Computed values

copper in Fm-3m, ordered alloy with Mg on 1 of 16 Cu sites, neutral Cu15Mg cell of symmetry Im-3m, in tension along [110], other stresses relaxed | r²SCAN | spacing of the Cu-Cu neighbours stretched most by the load at 7.5% strain in tension 2.748 angstrom | spacing of the Cu-Cu neighbours stretched most by the load at 8.1% strain in tension 2.767 angstrom | spacing of the Cu-Cu neighbours stretched most by the load at 8.8% strain in tension 2.788 angstrom | spacing of the Cu-Cu neighbours stretched most by the load at 10% strain in tension 2.830 angstrom